Simulation summary

We ran harmonic transition-state theory on rev-vdW-DF2 on the loss of one H atom from adsorbed CH3CH2CH2 to the Ir(100) surface, leaving CH3CHCH2* and H* (remark: this method missed its lab check on barriers) and found that its 200 °C forward rate constant, log10(k/s⁻¹) is 11.2, its 300 °C forward rate constant, log10(k/s⁻¹) is 11.5, its 400 °C forward rate constant, log10(k/s⁻¹) is 11.6 and its log10 of the reverse rate constant in s⁻¹ at 300 °C, per site at unit coverages is 5.3.

We ran harmonic transition-state theory on RPBE//rev-vdW-DF2 on TaF(ad) → Ta(ad) + F(ad) on the Si-terminated TaSi2(10-12) slab pre-dosed with 2.6 SiCl per nm² (1.53 nm² cell) and found that its 200 °C forward rate constant, log10(k/s⁻¹) is -5.7, its 300 °C forward rate constant, log10(k/s⁻¹) is -2.6, its 400 °C forward rate constant, log10(k/s⁻¹) is -0.4 and its log10 of the reverse rate constant in s⁻¹ at 300 °C, per site at unit coverages is 10.2.

We ran harmonic transition-state theory on RPBE//rev-vdW-DF2 on the reaction Si3H8* → SiH3SiHSiH3* + H* on Si-terminated PtSi(011) (axes b < a < c) precovered with 6.3 Cl per nm² (1.58 nm² cell) (remark: the surface itself rearranges; the reactant is unbound in this method, so this means little) and found that its 200 °C forward rate constant, log10(k/s⁻¹) is -8.0, its 300 °C forward rate constant, log10(k/s⁻¹) is -4.8 and its 400 °C forward rate constant, log10(k/s⁻¹) is -2.5.

We ran harmonic transition-state theory on r²SCAN+rVV10//rev-vdW-DF2 on the surface step Mo(acac)3* → Mo(acac)2* + acac* on a slab of Mo(110) carrying 4.6 preadsorbed CH3 per nm² (1.75 nm² cell, acac: acetylacetonate) (remark: the same calculation in rev-vdW-DF2 missed its lab check on clean surfaces' barriers; may be too fast, as any rise to the separated fragments isn't counted) and found that its 200 °C forward rate constant, log10(k/s⁻¹) is -3.2, its 300 °C forward rate constant, log10(k/s⁻¹) is -0.4 and its 400 °C forward rate constant, log10(k/s⁻¹) is 1.6.